When the (211) surface of UPt2Zn4 (P42/mnm) is calculated with DFT (r2SCAN), the surface energy σ is 1.28 J/m². We ran DFT (r2SCAN) on the (101) surface of LaCuOTe (P4/nmm) and found that its surface energy σ is 0.65 J/m². When an AlLiS$_{2}$(120) slab (Pna2$_{1}$, orthorhombic) is calculated with r2SCAN+rVV10, the surface energy σ is 0.78 J/m². When an antifluorite Be$_{2}$C(111) slab is calculated with r2SCAN+rVV10, the surface energy σ is 1.74 J/m². When a RuInSr$_{2}$O$_{6}$(100) slab (P2$_{1}$/c, monoclinic) is calculated with DFT (r2SCAN), the surface energy σ is 1.52 J/m². We ran DFT (r2SCAN) on a ReIn$_{8}$Mg$_{7}$F$_{40}$(010) slab (P$\bar{1}$, triclinic) and found that its surface energy σ is 0.53 J/m². When a chalcopyrite CdSiSb$_{2}$(211) slab is calculated with r2SCAN+rVV10, the surface energy σ is 0.70 J/m². We ran DFT (PBEsol) on the (10-10) surface of Ta5Si3N (P63/mcm) and found that its surface energy σ is 2.61 J/m². We ran r2SCAN+rVV10 on an Y$_{3}$SiS$_{2}$(001) slab (Immm, orthorhombic) and found that its surface energy σ is 1.23 J/m². When a PbAgBr$_{3}$(02$\bar{2}$1) slab (R3c, rhombohedral) is calculated with r2SCAN+rVV10 (remark: perhaps lowered by a distortion), the surface energy σ is 0.30 J/m². We ran DFT (r2SCAN) on an Al$_{10}$Ge$_{2}$O$_{19}$(010) slab (Cmc2$_{1}$, orthorhombic) (remark: perhaps lowered by a distortion) and found that its surface energy σ is 1.46 J/m². When a Sr$_{2}$SiS$_{4}$(11$\bar{2}$) slab (P2$_{1}$/m, monoclinic) is calculated with r2SCAN+rVV10, the surface energy σ is 0.57 J/m². When a GeAs$_{2}$Se$_{4}$(0001) slab (R$\bar{3}$m, rhombohedral) is calculated with r2SCAN+rVV10, the surface energy σ is 0.17 J/m². When an Ag$_{5}$Pd$_{3}$(01$\bar{1}$2) slab (R$\bar{3}$m, rhombohedral) is calculated with DFT (r2SCAN), the surface energy σ is 1.29 J/m². When a Zn$_{2}$Na$_{2}$S$_{3}$(11$\bar{3}$) slab (P2$_{1}$/c, monoclinic) is calculated with DFT (r2SCAN), the surface energy σ is 0.39 J/m². We ran DFT (r2SCAN) on a Sc$_{7}$BiY$_{8}$O$_{24}$(201) slab (P$\bar{1}$, triclinic) and found that its surface energy σ is 1.19 J/m². We ran DFT (r2SCAN) on a GaBi$_{2}$O$_{5}$(20$\bar{1}$) slab (C2/c, monoclinic) and found that its surface energy σ is 0.56 J/m². We ran DFT (r2SCAN) on a Ga$_{2}$Nb$_{4}$C(100) slab (Fd$\bar{3}$m, cubic) and found that its surface energy σ is 2.53 J/m². When an Al$_{7}$In$_{8}$Zn$_{8}$BO$_{32}$(102) slab (Fmm2, orthorhombic) is calculated with DFT (r2SCAN), the surface energy σ is 1.30 J/m². We ran DFT (r2SCAN) on a RhLa$_{2}$Si(001) slab (Amm2, orthorhombic) and found that its surface energy σ is 0.68 J/m². We ran DFT (r2SCAN) on a Sc$_{2}$SbS(101) slab (Pnma, orthorhombic) and found that its surface energy σ is 0.95 J/m². We ran DFT (r2SCAN) on a CoTiSi(210) slab (Pnma, orthorhombic) and found that its surface energy σ is 2.37 J/m². When a W$_{3}$Nb$_{2}$Ta$_{4}$(10$\bar{1}$0) slab (P$\bar{3}$m1, trigonal) is calculated with DFT (r2SCAN), the surface energy σ is 3.07 J/m². We ran DFT (r2SCAN) on a SiPN$_{3}$(010) slab (Cc, monoclinic) and found that its surface energy σ is 1.68 J/m².